Computed values

Within rev-vdW-DF2, a two-dimensional (2D) nanosheet of tolbachite (copper dichloride) (C2/m, #12) (2-layer-thick film) is found to have a cleavage energy Ecl of 0.22 J/m^2.
Within GGA-PBEsol, BiSbAs2 (Pm) is found to have a density of electronic states g(E) within roughly 0.4 eV on either side of the Fermi level of 0.178 states/eV per atom.
ZnHg2S3 (P1, #1) was studied in DFT-LDA (remark: doubtful: the cell and its end members may not have kept one structure), where its ΔE_mix vs. P3221 HgS and P3221 ZnS equals 20.84 meV atom⁻¹.
K2NaIrH6(110) surface (Fm-3m, #225) (film thickness 8.5 Å) was studied in HISS, where its valence band maximum below the vacuum level equals 5.51 eV.